Calculated properties

A Se-on-N substitution (SeN) in δ-tungsten mononitride (site fraction 1/18) was studied in r2SCAN+rVV10, where its energy of substitution equals 4.38 eV.
Within BEEF-vdW, a Ba-on-K substitution (BaK) in K2HfNbO6 (space group #225) (site fraction 1/8) (remark: doubtful: it includes the strain energy of another functional's geometry) is found to have an energy of substitution of -4.46 eV.
Within DFT-PBEsol, Fe substituting for Co in CoGa2 (space group Fddd) (1 in 12) is found to have an energy of substitution of 0.24 eV.
Within GAM, Ge substituting for Ti in NiAs-type TiSe (space group P63/mmc) (1 in 18) (remark: doubtful: it relaxed to a cell whose proportions differ from the given one's by over 8%) is found to have an energy of substitution of 2.70 eV.
Within DFT-HSE06, F substituting for O (site 2 of 5) in SiO2 (space group Cmc21) (1 in 16) is found to have an energy of substitution of 4.08 eV.
An Al-on-Hg substitution (AlHg) in mercury chromium selenide (space group #141) (site fraction 1/4) was studied in PET-OMat-S (machine-learned potential), where its energy of substitution equals -1.24 eV.
Within DFT-HSE06, a Tl-on-Hg substitution (TlHg) in Mg3HgSe4 (space group #215) (site fraction 1/4) is found to have an energy of substitution of 0.72 eV.
A Zn-on-Pd substitution (ZnPd) (site 2 of 2) in Ca2Pd (space group #157) (site fraction 1/9) was studied in MACE-MPA-0 (machine-learned potential), where its energy of substitution equals 1.13 eV.
Within PET-MAD-S 1.6 (machine-learned potential), a Mo-on-Nb substitution (MoNb) (next to 9 Nb and 5 Ta) in Ta2Nb5 (space group #12) (site fraction 1/20) is found to have an energy of substitution of -0.23 eV.
Within DFT-r2SCAN, a Cu-on-Ge substitution (CuGe) in GST124 (space group #160) (site fraction 1/4) (remark: doubtful: it includes the strain energy of another functional's geometry) is found to have an energy of substitution of 0.38 eV.
Within DFT-HSE06, Zn substituting for Al (site 2 of 7) in Hf5Al11 (space group P4mm) (1 in 22) (remark: doubtful: it includes the strain energy of another functional's geometry) is found to have an energy of substitution of 0.10 eV.
A Mn-on-Cu substitution (MnCu) in Ag5Cu (space group #164) (site fraction 1/4) was studied in DFT-PBEsol (remark: doubtful), where its energy of substitution equals 0.45 eV.
Within BEEF-vdW, a Hg-on-Al substitution (HgAl) in Pt2CuAl (space group #123) (site fraction 1/8) is found to have an energy of substitution of 2.78 eV.
Within vdW-DF3-opt1, an Y-on-Ti substitution (YTi) in rutile titanium dioxide (space group #136) (site fraction 1/8) is found to have an energy of substitution of 1.54 eV.
Within r2SCAN+SOC, a Ge-on-Ta substitution (GeTa) in α-tantalum hemicarbide (site fraction 1/18) is found to have an energy of substitution of 3.71 eV.
A Nb-on-Hf substitution (NbHf) in hafnium trisulfide (space group #11) (site fraction 1/12) was studied in rev-vdW-DF2 (remark: doubtful), where its energy of substitution equals 1.88 eV.
Within DFT-PBEsol, a La-on-Nb substitution (LaNb) in B1 niobium monocarbide (site fraction 1/27) (remark: doubtful) is found to have an energy of substitution of 3.89 eV.
Within DFT-HSE06, Pb substituting for Cu in wurtzite-stannite Cu2ZnGeS4 (space group Pmn21) (1 in 8) (remark: doubtful: a missing or small moment may come from starting with too little spin, or none) is found to have an energy of substitution of 2.43 eV.
A La-on-Lu substitution (LaLu) in LuCuSi (space group #194) (site fraction 1/8) was studied in PET-MAD-S 1.6 (machine-learned potential), where its energy of substitution equals 0.38 eV.
A W-on-Ti substitution (WTi) in TiMn3Ir2Al2 (space group #115) (site fraction 1/4) was studied in DFT-r2SCAN (remark: doubtful: it includes the strain energy of another functional's geometry), where its energy of substitution equals 2.15 eV.
A P-on-N substitution (PN) (site 4 of 5) in Hf8CN5 (space group #1) (site fraction 1/10) was studied in DFT-PBEsol, where its energy of substitution equals 2.77 eV.
S substituting for Br in CsTlBr2 (space group R-3m) (1 in 14) was studied in DFT-r2SCAN, where its energy of substitution equals 2.87 eV.
Within DFT-r2SCAN, a Na-on-In substitution (NaIn) (site 2 of 3) in Pt3In2 (space group #194) (site fraction 1/16) (remark: doubtful) is found to have an energy of substitution of 1.62 eV.
A Pt-on-Pd substitution (PtPd) in SrPd2GeP (space group #107) (site fraction 1/10) was studied in DFT-PBEsol, where its energy of substitution equals 0.03 eV.
A Pb-on-In substitution (PbIn) in Ca2Cu3InGa4 (space group #115) (site fraction 1/4) was studied in r2SCAN+rVV10, where its energy of substitution equals 0.51 eV.
A Ge-on-Ir substitution (GeIr) in IrSn (space group #164) (site fraction 1/18) was studied in DFT-HSE06 (remark: doubtful), where its energy of substitution equals 0.79 eV.
La substituting for Sc in ScSb3S6 (space group P21/m) (1 in 4) was studied in HSE06+D3(BJ) (remark: doubtful: it includes the strain energy of another functional's geometry), where its energy of substitution equals -0.93 eV.
Nb substituting for Mo in Mo2GaC MAX phase (space group P63/mmc) (1 in 16) was studied in DFT-PBEsol, where its energy of substitution equals -0.85 eV.
A S-on-Se substitution (SSe) in Y5NiSe4 (space group #87) (site fraction 1/12) was studied in DFT-PBEsol, where its energy of substitution equals -0.48 eV.
Within DFT-HSE06, a S-on-Cl substitution (SCl) (12-fold site) in Ba2SrCl6 (space group #189) (site fraction 1/36) is found to have an energy of substitution of 3.26 eV.
Within DFT-HSE06, a Cd-on-Au substitution (CdAu) in Pt3Au (space group #12) (site fraction 1/9) is found to have an energy of substitution of -1.16 eV.
A Fe-on-Nb substitution (FeNb) in A15 triniobium aluminide (site fraction 1/24) was studied in rev-vdW-DF2 (remark: doubtful: it includes the strain energy of another functional's geometry), where its energy of substitution equals 0.16 eV.